First-principles data

Q: What does r2SCAN give for Lu4C3 (space group I-43d)?
A: The density is 11.16 g cm⁻³, the E_hull (compound itself excluded from the hull) is -8 meV per atom and the cohesion energy is 6.24 eV/atom.

Task: estimate the r2SCAN+rVV10 result for a (403̄) slab of yttrium monocarbide (YC) (space group C2/m).
Answer: E_surf 1.23 J/m2